First-principles data

The reaction 1/2 H2(g) → H(surface) on Cu(110) + 1.4 H/nm² (adsorbed on the bare surface) (0.72 nm² surface cell) was studied in r2SCAN+rVV10 (remark: this method missed its lab check), where its mean reaction energy (from zero up to this coverage) equals -0.30 eV.
Within DFT (r2SCAN), the point defect Hᵢ in ZrSi₂ in Cmcm is found to have a relaxation volume (216-site supercell) of 3.1 Å³, a distance from the defect atom to the nearest Si atom of 1.65 Å and a Bader charge of the H defect atom of -0.69 e.